Relaxed structures from a DFT study of these cases:
- H2 adsorbed on AlN(0001), with NH2 on three in four of the top Al atoms and NH3 on the rest, carrying the product of N-H* + MoOF4 → N-MoOF3* + HF
- the reaction MoOF3* + H2 → MoHOF2* + HF on AlN(0001), with NH2 on three in four of the top Al atoms and NH3 on the rest, carrying the product of N-H* + MoOF4 → N-MoOF3* + HF
- the reaction MoOF3* + H2 → MoHF3(OH)* on AlN(0001), with NH2 on three in four of the top Al atoms and NH3 on the rest, carrying the product of N-H* + MoOF4 → N-MoOF3* + HF

They can include metastable forms and reference structures, such as a clean host or a free molecule. Learned potentials proposed many of the starting structures, and made any amorphous part.

A slab (Al48F3H35MoN60O), relaxed in r2SCAN+rVV10 with the first 57 atoms held:
148
Lattice="10.7517 0 0 -5.3759 9.3113 0 0 0 30" pbc="T T F"
H 1.787 0.009 6
H -0.886 1.552 6
H 1.786 3.095 6
H 7.163 3.113 6
H 4.49 4.656 6
H 1.787 6.216 6
H 7.163 6.199 6
H -0.885 7.759 6
H 1.787 9.303 6
N 7.169 0.002 7.022
N 4.48 1.552 7.023
N 9.854 1.552 7.022
N 1.793 3.106 7.022
N 7.169 3.103 7.022
N -0.896 4.656 7.023
N 4.478 4.656 7.022
N -3.583 6.209 7.023
N 1.793 6.206 7.022
N -0.897 7.76 7.023
N 4.48 7.759 7.023
N -3.583 9.31 7.023
Al 3.621 0.063 7.587
Al 0.896 1.552 7.617
Al 6.199 1.552 7.587
Al 3.62 3.04 7.587
Al -1.755 3.167 7.587
Al 0.823 4.656 7.587
Al 6.272 4.656 7.617
Al -1.755 6.144 7.587
Al 3.62 6.271 7.587
Al 0.896 7.76 7.617
Al 6.199 7.759 7.587
Al 3.621 9.248 7.587
N 3.584 0 9.482
N 8.96 0 9.482
N 0.896 1.552 9.482
N 6.272 1.552 9.482
N -1.792 3.104 9.482
N 3.584 3.104 9.482
N 0.896 4.656 9.482
N 6.272 4.656 9.482
N -1.792 6.208 9.482
N 3.584 6.208 9.482
N -4.48 7.759 9.482
N 0.896 7.759 9.482
Al 1.792 0 10.07
Al 7.168 0 10.07
Al -0.896 1.552 10.07
Al 4.48 1.552 10.07
Al 1.792 3.104 10.07
Al 7.168 3.104 10.07
Al -0.896 4.656 10.07
Al 4.48 4.656 10.07
Al -3.584 6.208 10.07
Al 1.792 6.208 10.07
Al -0.896 7.759 10.07
Al 4.48 7.759 10.07
N 1.792 0.008 11.949
N 7.17 -0.001 11.945
N 7.165 6.205 11.945
N -0.892 7.758 11.945
N -0.891 1.55 11.953
N 4.481 1.554 11.96
N 1.793 3.098 11.953
N 7.161 3.106 11.952
N -0.899 4.652 11.951
N 4.479 4.655 11.951
N 1.79 6.21 11.959
N 4.481 7.763 11.956
Al 8.958 0.005 12.571
Al 6.277 1.546 12.568
Al 0.896 1.552 12.59
Al 3.583 3.108 12.578
Al 8.953 3.097 12.563
Al 0.892 4.645 12.554
Al 6.268 4.659 12.577
Al -1.795 6.208 12.557
Al 3.593 6.208 12.559
Al -4.471 7.763 12.56
Al 0.894 7.772 12.565
Al -1.792 9.307 12.561
N 8.945 3.098 14.44
N 0.889 4.648 14.439
N 6.258 4.666 14.448
N -1.793 6.203 14.431
N 3.59 6.219 14.45
N -4.467 7.769 14.433
N 0.9 7.772 14.443
N -1.781 9.298 14.439
N 8.953 0.003 14.458
N 6.277 1.53 14.453
N 0.898 1.557 14.472
N 3.588 3.105 14.47
Al 4.482 1.532 14.997
Al -0.91 4.649 14.993
Al 1.795 6.214 14.951
Al 4.498 7.778 15.005
Al 1.806 0.005 15.079
Al -0.897 1.559 15.092
Al 1.797 3.099 15.106
Al 7.144 3.107 15.058
Al 4.483 4.666 15.106
Al -3.584 6.209 15.063
Al -0.894 7.744 15.07
Al 1.796 9.305 15.102
N 1.604 6.113 16.842
N 4.502 1.596 16.931
N -0.851 1.693 16.925
N 6.906 3.123 16.863
N -1.071 4.54 16.929
N 4.453 4.841 16.945
N 7.216 6.115 16.916
N -0.843 7.507 16.888
N 4.667 7.802 16.925
N -3.592 9.283 16.929
N 1.774 3.182 16.951
H 0.656 6.563 16.996
N 1.798 9.24 16.981
H 5.272 2.269 17.144
H 1.563 5.106 17.081
H 5.588 8.253 17.136
H -1.046 3.528 17.173
H -1.99 4.967 17.162
H 3.613 1.967 17.262
H 6.35 5.71 17.26
H 4.696 6.833 17.266
H -1.597 6.988 17.316
H 1.712 0.886 17.358
H -0.236 1.081 17.445
H 9.021 1.627 17.421
H 7.096 3.979 17.366
H -3.466 6.997 17.409
H -2.78 8.848 17.356
H 4.7 0.759 17.482
H 7.234 2.386 17.47
H 0.982 2.818 17.465
H 5.019 4.206 17.492
H -0.388 5.013 17.505
H 3.624 5.05 17.477
H 2.191 6.581 17.531
H 3.99 8.323 17.481
H 2.524 3.422 17.579
H -0.489 8.143 17.594
Mo 1.784 9.212 18.723
F 2.042 7.342 19.125
F 7.395 1.735 19.196
O 0.116 9.189 19.173
F 3.667 9.188 19.251
